hexagonal Mg15Sc (P-6m2), point defect H_i⁰, in the scandium-rich limit, using a cell of 48 atoms by PET-OMat-S (machine-learned potential) => E_form -0.31 eV
monoclinic CsK3Au2Sb2 (Pm), point defect Au_K⁰ (site 3 of 3), vs. pure elements, 32 atoms/cell by HSE06 (remark: doubtful: it includes the strain energy of another functional's geometry) => E_form 0.56 eV
orthorhombic YAgSSe (Cmm2), point defect S_Se⁰, vs. pure elements, 32 atoms/cell by r2SCAN => E_form -0.25 eV
LaY4Se5 (R-3m), neutral H interstitial, 30-atom cell, from the pure elements by PBEsol => E_form -0.15 eV
orthorhombic CdHg3S2Te2 (Amm2), point defect S_Te⁰ (next to 4 Hg), vs. pure elements, 32 atoms/cell by PBEsol+D3 (remark: doubtful: it includes the strain energy of another functional's geometry) => E_form -0.26 eV
Sn4S7Te (Pm), neutral Sn-on-S antisite (site 4 of 7), 24-atom cell, from the pure elements by r2SCAN+D3(BJ) => E_form 1.99 eV
trigonal Y3PdAuAgIn3 (P3), point defect V_Y⁰, vs. pure elements, 27 atoms/cell by r2SCAN+D3(BJ) (remark: doubtful) => E_form 3.32 eV
MgY2Rh (P4/mmm), neutral Rh vacancy, 32-atom cell, from the pure elements by r2SCAN => E_form 1.89 eV